First-principles data

Compound  Symmetry  System  Theory  (001) out-of-plane strain [%]
WMoSn  I4/mmm  -1% biaxial strain in the (001) plane  DFT-r2SCAN  0.792
Ba2HfS4  I4/mmm  -1.5% biaxial strain in the (001) plane  DFT-r2SCAN  0.820
Sc2Te  I4/mmm  +3% biaxial strain in the (001) plane  DFT-r2SCAN  -2.378
MnNa2S4Sn  I-4  +3% biaxial strain in the (001) plane  DFT-HSE06  -6.270